Calculated properties

Q: What does r2SCAN+rVV10 give for a neutral O atom on N's site in clean GaN(11-20) surface (1.14 nm² surface cell) (remark: the dopant has lost some of that site's bonds)?
A: The mean O–host bond length with O one atomic layer below the topmost layer is 1.94 Å.